Calculated properties

Compound & Space group & System & Method & Result & expt. \\
\hline
LaBi$_{3}$Ge$_{3}$Se$_{9}$S$_{3}$ & #161 & - & DFT (r2SCAN) & density 5.87 g/cm³; energy above competing phases 71 meV/atom; cohesive energy 3.44 eV/atom & - \\
BP$_{3}$O$_{6}$N$_{2}$ & #1 & - & DFT (r2SCAN) & density 2.74 g/cm³; energy above competing phases 13 meV/atom; cohesive energy 5.45 eV/atom & - \\
aluminum germanide (AlGe) & #61 & - & DFT (r2SCAN) & density 4.10 g/cm³; energy above competing phases 58 meV/atom; cohesive energy 3.68 eV/atom & - \\
ordered GeTe$_{0.5}$Se$_{0.5}$ & #160 & - & r2SCAN+rVV10 & density 5.84 g/cm³; energy above competing phases 53 meV/atom; cohesive energy 3.43 eV/atom & - \\
LaMnSbO & P4/nmm & - & DFT (r2SCAN) & density 6.35 g/cm³; energy above competing phases -104 meV/atom; cohesive energy 5.16 eV/atom & - \\
lanthanum scandium oxide (LaSc$_{7}$O$_{12}$) & #146 & spin polarization neglected & r2SCAN+U & density 4.52 g/cm³ & - \\
Ac-Os compound Ac$_{3}$Os & #70 & - & DFT (r2SCAN) & density 8.64 g/cm³; cohesive energy 4.75 eV/atom; states at Fermi level 0.815 per eV per atom & - \\
CsTlGe$_{2}$Te$_{4}$ & #14 & - & r2SCAN+rVV10 & density 5.43 g/cm³; energy above competing phases 22 meV/atom; cohesive energy 3.06 eV/atom & - \\
P4Se3 & P21/m & - & r2SCAN+rVV10 & density 3.21 g/cm³; energy above competing phases 23 meV/atom; cohesive energy 3.23 eV/atom & - \\
copper aluminum telluride (Cu$_{3}$AlTe$_{4}$) & #31 & - & DFT (r2SCAN) & density 5.78 g/cm³; energy above competing phases 24 meV/atom; cohesive energy 3.28 eV/atom; states at Fermi level 0.61 per eV per atom & - \\
silicon nitride & #176 & - & DFT (r2SCAN) & density 3.07 g/cm³; energy above competing phases 68 meV/atom; cohesive energy 5.95 eV/atom & Si3N4 (hexagonal): density = 3.2 g/cm³ (293 K), cohesive energy = 5.93 eV per atom (atomization energy from thermochemical data at 298 K) \\
cesium potassium hafnium oxide (CsKHfO$_{3}$) & #62 & - & DFT (r2SCAN) & density 5.65 g/cm³; energy above competing phases 8 meV/atom; cohesive energy 5.45 eV/atom & - \\
neodymium zirconium oxide (Nd$_{2}$Zr$_{3}$O$_{9}$) & #2 & - & DFT (r2SCAN) & density 6.38 g/cm³; energy above competing phases 8 meV/atom & - \\
Mo-Re-Os compound MoReOs$_{6}$ & #187 & - & DFT (r2SCAN) & density 20.73 g/cm³; energy above competing phases -3 meV/atom; cohesive energy 7.81 eV/atom; states at Fermi level 0.65 per eV per atom & - \\
MgAl2S4 & I-4 & - & DFT (r2SCAN) & density 2.21 g/cm³; energy above competing phases 7 meV/atom; cohesive energy 4.35 eV/atom & - \\
Ta-Ni-Ga compound TaNiGa & #63 & - & DFT (r2SCAN) & density 12.46 g/cm³; energy above competing phases 9 meV/atom; states at Fermi level 0.65 per eV per atom & - \\
TeSeO$_{4}$ & #84 & - & r2SCAN+D4 & density 4.92 g/cm³ & TeSeO4 (Cc): density = 4.927 g/cm³ (X-ray diffraction) \\
Rh$_{3}$(AsO$_{4}$)(PO$_{4}$)$_{2}$ & #63 & - & DFT (r2SCAN) & density 5.40 g/cm³; energy above competing phases 22 meV/atom; cohesive energy 4.83 eV/atom & - \\
bismuth oxyselenide & #139 & - & DFT (r2SCAN) & density 9.43 g/cm³; energy above competing phases -49 meV/atom; cohesive energy 3.60 eV/atom & - \\
YVGe3 & P63/mmc & - & DFT (r2SCAN) & density 6.42 g/cm³; energy above competing phases 31 meV/atom; cohesive energy 4.60 eV/atom; states at Fermi level 0.16 per eV per atom & - \\
nickel gallium silicide (Ni$_{3}$Ga$_{3}$Si$_{4}$) & #229 & - & DFT (r2SCAN) & density 6.12 g/cm³; energy above competing phases 84 meV/atom; cohesive energy 4.37 eV/atom; states at Fermi level 0.16 per eV per atom & - \\
ScC6As & P63mc & - & DFT (r2SCAN) & density 2.12 g/cm³; energy above competing phases 1151 meV/atom; cohesive energy 5.82 eV/atom & - \\
ordered Mg$_{0.5}$Cd$_{0.5}$ & #221 & - & DFT (r2SCAN) & density 5.42 g/cm³; energy above competing phases 18 meV/atom; cohesive energy 1.48 eV/atom; states at Fermi level 0.31 per eV per atom & - \\
Ba3Ir2O9 & R-3c & - & DFT (r2SCAN) & density 7.65 g/cm³; energy above competing phases -27 meV/atom; cohesive energy 5.19 eV/atom & - \\